Computed values

LaMn12 in I-4m2
functional: r2SCAN
formation energy per atom: 0.01 eV atom⁻¹

AlNi₂ in No. 62
functional: r2SCAN
imaginary part of the interband dielectric function at 0.5 eV: 64
imaginary part of the interband dielectric function at 0.75 eV: 32
imaginary part of the interband dielectric function at 1 eV: 24
imaginary part of the interband dielectric function at 1.25 eV: 20
imaginary part of the interband dielectric function at 1.5 eV: 17
imaginary part of the interband dielectric function at 2 eV: 13

Cs3Cd2SnCl9 in P-3m1
functional: r2SCAN+rVV10
nearest-neighbour bond length d(Cd–Cl): 2.61 angstrom
nearest-neighbour bond length d(Sn–Cl): 2.75 angstrom
nearest-neighbour bond length d(Cs–Cl): 3.74 angstrom

Ir2PdGa3 in P4/mmm
functional: r2SCAN
nearest-neighbour bond length d(Ir–Ga): 2.61 angstrom
nearest-neighbour bond length d(Pd–Ga): 2.69 angstrom

SrRhGe in P213
functional: r2SCAN
Rh 4d PDOS per atom integrated over occupied states: 8.6
Rh 4d-band center vs. EF (occupied states): -2.28 eV
Ge 4s PDOS per atom integrated over occupied states: 1.5
Ge 4s-band center vs. EF (occupied states): -8.72 eV
Ge 4p PDOS per atom integrated over occupied states: 3.1
Ge 4p-band center vs. EF (occupied states): -2.69 eV

Cr4O2SeS in Pm
functional: r2SCAN
nearest-neighbour bond length d(Cr–O): 1.98 angstrom
nearest-neighbour bond length d(Cr–S): 2.44 angstrom
nearest-neighbour bond length d(Cr–Se): 2.52 angstrom

BiF₁₀Nb in No. 2
functional: r2SCAN+rVV10
hydrostatic pressure coefficient of the energy gap: -55.1 meV/GPa
theoretical change in band gap per unit volumetric strain: 0.84 eV
theoretical slope of the minimum direct gap vs. ln(V/V0): 0.85 eV
incompressibility K: 15.2 GPa

HfScSe₃ in No. 12
functional: HSE06
theoretical band gap Eg: 0.00 eV

Cl₅CoPbTl in No. 15
functional: r2SCAN+U+rVV10
VB1–VB2 splitting in the spin channel of the VBM: 0.00 eV

MnCmOTe₂ in No. 12
functional: r2SCAN
formation energy per atom: -1.68 eV atom⁻¹

LaMgPd₂ in No. 59
functional: r2SCAN
elastic stiffness C11: 116 GPa
elastic stiffness C12: 46.6 GPa
elastic stiffness C13: 53.8 GPa
elastic stiffness C22: 111 GPa
elastic stiffness C23: 50.2 GPa
elastic stiffness C33: 102 GPa

YbTcO3 in R3c
functional: r2SCAN
Yb local moment: 0.52 Bohr magnetons
Tc local moment: 1.47 Bohr magnetons
O local moment: 0.12 Bohr magnetons

NTaW in No. 129
functional: HSE06
theoretical band gap Eg: 0.00 eV

LaPdAgSi2 in I-4m2
functional: r2SCAN
average volume of lanthanum atoms by Bader partitioning: 21.1 Å³
average volume of palladium atoms by Bader partitioning: 19.8 Å³
average volume of silver atoms by Bader partitioning: 18.6 Å³
average volume of silicon atoms by Bader partitioning: 17.6 Å³

LiO₁₂Ru₂Sr₆ in No. 12
functional: r2SCAN
formation energy per atom: -2.40 eV atom⁻¹

Cl₉Nd₇S₆ in No. 13
functional: r2SCAN+rVV10
me*: 2.80 m₀